Task: estimate the DFT-r2SCAN result for a Ga atom (bonded to 4 O; 3.92 Å from the defect) at an O vacancy holding one H (charge -1; as H on metal; the missing O was bonded to 1 In, 1 Ga and 1 Zn; nearest metals Ga at 1.4 Å, In at 1.7 Å, Zn at 2.2 Å, Zn at 3.3 Å and In at 3.5 Å) in amorphous InGaZnO4 (remark: such values missed their lab check; a learned potential made the glass; metals trap two of the electrons, and in HSE06 such forms are almost never as stable as charge +1).
Answer: ⁷¹Ga C_Q 21.8 MHz and EFG tensor asymmetry 0.16

Task: estimate the LAK on r²SCAN geometries result for a Ga atom (bonded to 4 O and 1 H; to 4 O without the defect; 1.75 Å from the defect) at interstitial H (charge -1; as H on metal; nearest metals Ga at 1.7 Å, Ga at 1.8 Å, Ga at 2.6 Å, Ga at 3.2 Å and Ga at 3.4 Å) in amorphous Ga2O3 (remark: such values missed their lab check; a learned potential made the glass; usually not the lowest form at this charge).
Answer: ⁷¹Ga C_Q 14.2 MHz

Q: What does HSE06 on r²SCAN geometries give for a Ga atom (bonded to 4 O at 1.82 to 1.84 Å) in amorphous In-Ga oxide (In:Ga = 1:5) (defect-free, quenched sample 2) (remark: such values missed their lab check; a learned potential made the glass)?
A: The ⁷¹Ga C_Q is 13.0 MHz.

Q: What does DFT-r2SCAN give for a Ga atom (bonded to 5 O at 1.85 to 2.10 Å) in amorphous indium gallium zinc oxide with an atomic ratio of In:Ga:Zn = 2:2:1 (defect-free, melt-quenched sample 1) (remark: such values missed their lab check; a learned potential made the glass)?
A: The ⁷¹Ga C_Q is 12.2 MHz and the EFG tensor asymmetry is 0.66.